Pd3Bi (Pmma) (r2SCAN structure, axes c < b < a) was studied in LAK + Boltzmann transport with a constant mean free path (remark: the same calculation in r2SCAN missed its lab check), where its effective carrier density derived from the magnitude of the averaged Hall coefficient at 295 K equals 3.98 ×10²² cm⁻³ and its Hall mobility per nm of mean free path at 295 K equals 0.838 cm²/(V s). Within r2SCAN (VASP), nickel on a scandium site at a coherent twin boundary (CTB) on (111) in Al-Sc compound Al<sub>3</sub>Sc (Pm-3m) (a mirror twin) is found to have a relaxation volume Ω<sub>rel</sub> in the bulk-like region distant from the fault of -5.2 Å^3. An O atom (bonded to 1 H at 0.97 Å, 1 Ga at 1.86 Å and 1 Al at 2.06 Å; bonded to the added H; 0.7 Å into the amorphous InGaZnO4 from the interface) at an O vacancy with added 2 H (charge +4; 1.8 Å into the amorphous InGaZnO4 from the interface) in a stack of a-Al<sub>2</sub>O<sub>3</sub>/a-InGaZnO<sub>4</sub> stack was studied in r2SCAN ΔSCF on HSE06 geometries (remark: atoms' shifts narrowly missed their lab check; one small model of the interface; includes a wider rearrangement of the stack; atoms move off their sites; the passivant doesn't stay bonded at the defect; the defect has rebonded away from its first site), where its O 1s binding energy shift relative to the average inside the defect-free amorphous InGaZnO<sub>4</sub> equals 3.04 eV. Within DFT-r2SCAN, a Ga atom (bonded to 5 O; 3.69 Å from the defect) at interstitial H (charge +1; as a hydroxyl; nearest metals Ga at 2.4 Å, Ga at 2.6 Å, In at 2.6 Å, Ga at 2.8 Å and Ga at 2.9 Å) in amorphous In-Ga-Zn-O (In:Ga:Zn = 1:4:1) (remark: such values missed their lab check; a learned potential made the glass; includes a lasting rearrangement of the glass) is found to have a ⁷¹Ga C_Q of -20.8 MHz and an EFG asymmetry parameter η of 0.71.